Simulation summary

ordered Sn0.1Si0.4Ge0.5 (Cm, No. 8), +1.5% uniaxial strain along [010] by GFN1-xTB (tight binding) → calculated electronic band gap 0.29 eV
InSe, two-dimensional (2D) nanosheet, +1% biaxial strain in its plane by GLLB-SC → effective mass of electrons 0.20 m_e